Compound	Theory	Remark	Segregation energy relative to the most stable site in bulk Cu (negative = favourable) [eV]
Si grain-boundary diffusion in fcc Cu along the Σ5 (310)[001] symmetric tilt boundary	RPBE	the same calculation in r2SCAN missed its lab check	-0.31